{"formula": "triply O-backbonded Ge dangling bond near the interface of nitrogen-incorporated GeO2 on Ge(001)", "case": "5.1 Å into the amorphous GeO2 from interface 1", "xc": "r²SCAN", "remark": "one site in one model; the defect moves or rebonds away from this site; the same calculation in HSE06 missed its lab check", "Fermi energy relative to the Ge VBM at which charge states +1 and 0 are equally stable [eV]": 0.14}
{"formula": "a Si dangling bond (backed by two O and one Ge) near the interface of SiO2 on Ge(001)", "case": "1.1 Å into the amorphous SiO2 from interface 2", "xc": "r²SCAN", "remark": "one site in one model; one charge is only metastable; the same calculation in HSE06 missed its lab check", "Fermi energy relative to the Ge VBM at which charge states +1 and -1 are equally stable [eV]": 0.82}